C49 ZrSi2 (021)/rhombohedral BiI3 (01-12) interface; r2SCAN+rVV10; shortest interatomic distance across the interface: 2.57 angstrom; interface dipole potential: -0.0400 eV
hexagonal LaCu2 (10-10)/cubic InP (110) interface; r2SCAN+rVV10; shortest interatomic distance across the interface: 2.30 angstrom; interface dipole potential: -0.594 eV
monoclinic Nb6C5 (11-1)/orthorhombic BaGeO3 (001) interface, coincidence cell 2; r2SCAN+rVV10; shortest interatomic distance across the interface: 2.12 angstrom; interface dipole potential: 2.04 eV
body-centered tetragonal In (001)/orthorhombic InGaN2 (010) [wurtzite (10-10)] interface; r2SCAN+rVV10; shortest interatomic distance across the interface: 2.20 angstrom; interface dipole potential: -0.287 eV
hexagonal Mg (0001)/rhombohedral TlErS2 (0001) interface; r2SCAN+rVV10; shortest interatomic distance across the interface: 3.01 angstrom; interface dipole potential: 0.327 eV
tetragonal TiAlN2 (110) [rock salt (100)]/cubic CdSe (110) interface, coincidence cell 2; r2SCAN+rVV10; shortest interatomic distance across the interface: 2.48 angstrom; interface dipole potential: -1.98 eV
Fm-3m Ag(111) on P21/m PbTi3O7(001); r2SCAN+rVV10; shortest interatomic distance across the interface: 2.26 angstrom; interface dipole potential: -0.168 eV
TiSi2 (010) [Cmcm]/orthorhombic GeS (001) interface; r2SCAN+rVV10; shortest interatomic distance across the interface: 2.48 angstrom; interface dipole potential: -0.558 eV
fcc Pd (111)/monoclinic Nb2O5 (100) interface; r2SCAN+rVV10; shortest interatomic distance across the interface: 2.09 angstrom; interface dipole potential: 0.115 eV
α-Al (100)/monoclinic ZrO2 (110) interface, coincidence cell 2; r2SCAN+rVV10; shortest interatomic distance across the interface: 1.81 angstrom; interface dipole potential: 1.68 eV
Fm-3m LaH2(111) on C2/m Al2O3(100); r2SCAN+rVV10; shortest interatomic distance across the interface: 1.73 angstrom; interface dipole potential: 0.00379 eV
tetragonal Ta2Ni (110)/hexagonal CdS (0001)A interface; r2SCAN+rVV10; shortest interatomic distance across the interface: 2.52 angstrom; interface dipole potential: 0.210 eV
bcc Nb (110)/tetragonal MgF2 (110) interface; r2SCAN+rVV10; shortest interatomic distance across the interface: 2.16 angstrom; interface dipole potential: 0.545 eV
fcc Pt (110)/cubic GaN (110) interface; r2SCAN+rVV10; shortest interatomic distance across the interface: 2.10 angstrom; interface dipole potential: 0.572 eV
hexagonal SrTa4O11 (11-20)/zircon-type CaCrO4 (110) interface; r2SCAN+rVV10; shortest interatomic distance across the interface: 2.04 angstrom
Pnma GeS(001) on P41212 SiO2(001); r2SCAN+rVV10; shortest interatomic distance across the interface: 1.86 angstrom; interface dipole potential: -2.05 eV